First-principles data

crystal	space group	case	functional	remark	result
Si(100)-(2×1)-H with singly H-terminated dimer atoms	-	reaction Si-H* + Ir(acac)3 → Si-Ir(acac)2* + Hacac (ligand exchange on a hydrogen-ended surface), 1.18 nm² cell	RPBE//r2SCAN+rVV10	not checked against measurements; a structure isn't fully relaxed	adsorption energy before reaction (negative if bound) 0.51 eV; reaction energy from separated reactants to separated products 1.33 eV; reaction energy for the lowest-energy site found, between separated reactants and separated products 0.72 eV; product-complex energy relative to the separated reactants (products adsorbed, not yet desorbed) 2.03 eV
3-layer stack of WSi2N4 in AbBcBbA CaAbAaC AcCbCcA stacking	-	sites lettered from the bottom, anions in capitals	rev-vdW-DF2 with spin-orbit coupling	not checked against measurements	atom-averaged electrostatic potential of layer 2 minus that of layer 1 (counting from the bottom) -130.8 mV; atom-averaged electrostatic potential of layer 3 minus that of layer 2 (counting from the bottom) -4.1 mV
gaseous GaF3(CO)	-	-	PBE0-D3(BJ)	-	molecular dipole moment 3.34 D; HOMO eigenvalue -11.19 eV; computed HOMO–LUMO gap 8.38 eV; zero-point energy (ZPE) 35.2 kJ/mol; entropy at 298 K and standard pressure 363 J/(mol K); strongest infrared absorption peak, harmonic wavenumber 726 cm-1
Ru(cyclo[C(CHCH3)CHCHCHCHCH]) on the Ru(10-11) surface	-	-	optB88-vdW//rev-vdW-DF2	the same calculation in rev-vdW-DF2 missed its lab check	formation energy w.r.t. Ru(s) + CH4(g) + H2(g) 5.82 eV
the Lu adatom on Al-terminated L12 Al3Lu(110)	-	ideal cut, lowest-energy termination	r²SCAN	not checked against measurements; its lowest form is Lu on Al's site plus Al adatom; uses lower magnetic states in which it wasn't relaxed; this ideal face wouldn't be stable in equilibrium	jump attempt frequency across [001] in Vineyard's harmonic transition state theory 8.3 THz; unstable-mode frequency at the saddle point, across [001] (magnitude) 1.2 THz
HfSi	No. 62	Hf_Si	PBEsol + dilute-defect thermodynamics	not checked against measurements	Arrhenius formation energy at 300 °C at exact stoichiometry 5.10 eV; effective formation energy at 300 °C with 0.2 at.% excess Hf 0.41 eV; effective formation energy at 300 °C with 0.2 at.% excess Si 8.11 eV
zinc-blende Si0.5Ge0.5	No. 216	S_Si, an ordered alloy, charge 0	r²SCAN	such values missed their lab check; one k-point can split like atoms by about 0.3 eV; the frozen core may make Si's shifts 10 to 20% too large	initial-state Si 2p core-level binding energy shift relative to the pristine crystal, averaged over 8 atoms at 3.9 Å from the defect center (lower value of 2 inequivalent site types at that distance) 0.05 eV; initial-state ΔEB(Si 2p) w.r.t. perfect crystal (avg. of 3 atoms at r = 3.9 Å from defect center, higher-valued of 2 site types at this r) 0.10 eV
TiSi2	No. 63	F_Ti	r2SCAN + defect scattering theory	not checked against measurements; a host atom left its site as it relaxed	average residual resistivity per at.% over crystal directions, dilute limit 97.0 μΩ cm per at.%; a-axis residual resistivity per atomic percent in the dilute limit 77.0 μΩ cm per at.%; specific residual resistivity along the b axis (dilute limit) 164 μΩ cm per at.%; c-axis residual resistivity per atomic percent in the dilute limit 50.4 μΩ cm per at.%
gaseous GeH2Ph⁺	-	singlet, cation of: dihydrido(phenyl)germanium	ωB97X-D3(BJ)	-	Ge–H distance (center to ligand) 1.523 Å; Ge–C distance (center to ligand) 1.846 Å; angle subtended at Ge by C and H 121 deg; hydrogen–germanium–hydrogen angle 118 deg
amorphous Si3N4, surface groups: 4.3 NH2/nm² + 4.3 NH/nm²	-	reaction OctPO3H2 → C8H18O3P* + H* (by O-H scission, opening one of the surface's Si-N bonds; OctPO3H2 = octylphosphonic acid), 2.33 nm² cell, gas at 10 Pa	transition-state theory on r2SCAN+rVV10	this method missed its lab check on sticking probabilities; a higher saddle may lie on the way; its edge-sharing tetrahedra may be unusually reactive; one patch of a glass that a learned potential made; the product can fall back, so it assumes a further step that takes 1 s; the slab has a lower form	base-10 logarithm of the per-site net rate in s⁻¹ at 150 °C, assuming no competing reactions 2.3; base-10 logarithm of the per-site net rate in s⁻¹ at 250 °C, assuming no competing reactions 1.9; base-10 logarithm of the per-site net rate in s⁻¹ at 350 °C, assuming no competing reactions -0.7; base-10 logarithm of the per-site net rate in s⁻¹ at 450 °C, assuming no competing reactions -2.9
SiH2I2* decomposition to SiHI2* + H* over Ni/Si-terminated NiSi(111) with 2.6 atoms/nm² of predeposited silicon	-	1.16 nm² cell	RPBE//rev-vdW-DF2	DFT didn't follow the whole path	reverse Ea relative to isolated adsorbed products 1.38 eV; transition-state energy relative to the gas-phase reactant 0.78 eV
oxygen vacancy in TiN(001)/monoclinic HfO2(010)/TiN(001) capacitor stack with 3.7 nm⁻² of additional oxygen	-	4.3 Å from the electrode's outer plane at interface 2, in the monoclinic HfO2, at a site bonded to 4 Hf, 9.4×10¹³ per cm²	HSE06	one site in one model; includes a wider rearrangement of the stack; only its sign was checked against measurements	ΔΦB,n (> 0 when the effective work function increases) -0.15 eV
RuAl	No. 221	self-supporting film (orientation (110), thickness 1.05 nm), 5 atomic layers, with 7.9 Cl atoms/nm² adsorbed in an ordered layer on the top face	PBEsol on rescaled r2SCAN geometries	not checked against measurements; the adsorbed atoms are so close that they probably repel and overlap	surface binding energy per adsorbed Cl atom with respect to ½ Cl2 (negative if favourable, not ZPE-corrected) -1.95 eV
gas-phase reaction LaCp2(NEtMe) → LaCp2 + NEtMe	-	-	a collision-limit estimate on r2SCAN-D4//PBE0-D3(BJ)	not checked against measurements	upper bound on log10(k∞/s⁻¹) at 200 °C -15.5; upper bound on log10(k∞/s⁻¹) at 300 °C -9.4; upper bound on log10(k∞/s⁻¹) at 400 °C -5.2
reaction NH* → H* + N* on Al/Ni-terminated NiAl(110) precovered with 10.7 O per nm²	-	0.94 nm² cell	r2SCAN+rVV10//rev-vdW-DF2	the same calculation in rev-vdW-DF2 missed its lab check on clean surfaces' barriers; the surface itself rearranges	reverse Ea relative to isolated adsorbed products 1.38 eV; change in apparent activation energy relative to the clean surface, both measured from the gas phase -0.50 eV
BN	No. 186	(0001) intrinsic stacking fault with ...ABABCBCB... stacking	LDA on r2SCAN geometries	not checked against measurements	fault energy per unit area -123 mJ/m²
an O vacancy near the interface of amorphous SiO2 on monolayer MoS2	-	2.5 Å into the amorphous SiO2 from interface 1, total charge +1, reaction: Si-H-Si → Si-Si + H on a nearby anion	r2SCAN+rVV10 + harmonic transition-state theory	one path at one site in one model; may include a change elsewhere in the stack; only H's modes are counted; no tunnelling; not checked against measurements	forward H/D kinetic isotope effect at 125 °C 1.7; forward H/D kinetic isotope effect at 400 °C 1.5
polar orthorhombic (Pca21) HfO2 with Er on 6.25% of the cation sites and compensating vacancies on 1.56% of the O sites	-	(111) film at +2% biaxial strain, one quasi-random Hf30Er2O63 cell, single domain, axis 1 the long one and 3 along the polarization as counted from fluorite	r2SCAN+rVV10	not checked against measurements	e33 -1.35 C/m²; e31 -2.31 C/m²; e32 -1.67 C/m²; e15 -0.36 C/m²; e24 0.62 C/m²
SrIn4	No. 139	r2SCAN structure	r2SCAN + Boltzmann transport with a constant mean free path	not checked against measurements	[ρ(B) − ρ(0)]/ρ(0) (orbital, B ⊥ J, mean of three axes, Bλ = 100 T nm) 6.1 %; [ρ(B) − ρ(0)]/ρ(0) (orbital, B ⊥ J, mean of three axes, Bλ = 1000 T nm) 94 %; relative resistivity change from orbital motion in a longitudinal magnetic field, averaged over three axes at Bℓ = 100 T nm 3.3 %; relative resistivity change from orbital motion in a longitudinal magnetic field, averaged over three axes at Bℓ = 1000 T nm 37 %
isolated Kr⁰–Ru⁰ atom pair	-	lowest electronic state found, the interaction energy over the bare nuclei's repulsion	scalar-relativistic r2SCAN	not checked against measurements; the basis may hold a barely bound electron too tightly	screening function at r = 0.35 Å 0.100
MFM capacitor at V = 0 (film: Pca21 Hf0.5Zr0.5O2 (111), both electrodes: Ru (0001))	-	6 cation planes thick, ordered alloy, hcp Ru strained to fit the film, abrupt single-domain model, polarization counted from cubic fluorite, with Nb in place of all the outermost cations and 1/2 O added for each outermost cation at its top interface, at the top electrode	TASK on r2SCAN+rVV10 geometries	the same calculation in r2SCAN+rVV10 missed its lab check; includes any change in the interface's bonding	Φn(P away from electrode) − Φn(P toward electrode) -0.55 eV
Cu_i in amorphous TiO2	-	charge +2, Fermi level at mid-gap, mean over cells' lowest sites	r2SCAN+rVV10 on r2SCAN geometries	not checked against measurements; a learned potential made the glass	dissolution energy relative to bulk Cu -0.92 eV; solution energy relative to a free Cu atom -5.06 eV
gaseous Ta(NEt2)2⁻	-	triplet, anion of: bis(diethylamido)tantalum	B2GP-PLYP-D3(BJ)//ωB97X-D3(BJ)	the singlet is spin-contaminated, so the true gap is probably about twice this; a ground state's spin is unsure; spin-contaminated	relative electronic energy of the singlet (triplet = 0) 0.06 eV
reaction Ta((CH3)3CN)* → TaN* + CH3C(CH3)CH3* on N-terminated ε-TaN(10-11)	-	-	harmonic transition-state theory on rev-vdW-DF2	this method missed its lab check on barriers; a lower path, on which other bonds change too, may exist; the barrier may be too low, as DFT didn't follow the whole path	log10 of the forward rate constant in s⁻¹ at 200 °C 0.9; log10 of the forward rate constant in s⁻¹ at 300 °C 3.1; log10 of the forward rate constant in s⁻¹ at 400 °C 4.6; log10 of the site-normalized backward rate constant in s⁻¹ at unit coverages, 300 °C -3.7